DFT results

formula  symmetry  system  theory  result  experiment
MnCo2Ge  Fm-3m  -  WC  electronic DOS in a window of about ±0.4 eV centered on the Fermi energy 0.400 states/eV per atom; spin polarization around the Fermi energy 64.70 %; largest single-site spin moment (m_max) 2.912 μB  ordered moment = 3.6 μB (L21, for Mn)
HgAg2Br2I2  P2  -  r²SCAN-L  calculated max. energy gap near E_F 1.251 eV; calculated energy gap between occupied and unoccupied states 1.251 eV  -
InLa7  Fm-3m  neutral vacancy on the La sublattice (VLa) (next to 2 In and 10 La), 32-atom cell  r²SCAN+SOC  electronic DOS in a window of about ±0.4 eV centered on the Fermi energy 1.387 states/eV per atom  -
Pt2YMg4(001)  P4_2/mnm  4.4 Å film  DFT (r2SCAN)  work function 3.60 eV  -
ZrHfS2Se2  P2_1/m  neutral vacancy on the Hf sublattice (VHf), 24-atom cell, from the pure elements  r²SCAN+D3(BJ)  formation energy 6.79 eV  -
Ti3MoCu2  P4/mmm  -  DFT (LDA)  electronic DOS in a window of about ±0.2 eV centered on the Fermi energy 1.196 states/eV per atom  -
Ti4C2AsP  P-6m2  -  DFT (r2SCAN)  atomic volume 12.9 A^3/atom  -
VZnLa2O6  R-3  neutral vanadium-on-La antisite defect, 30-atom cell  DFT (r2SCAN)  net spin magnetization integrated over the cell 5 μB; largest single-site spin moment (m_max) 1.774 μB  -